DFT results

RhBO3 (R-3c), element: B
functional: r²SCAN, initial state alone
average B 1s binding energy in the initial-state approximation: 187.94 eV
span of 1s core-level energies over all boron sites without final-state effects: 0.00 eV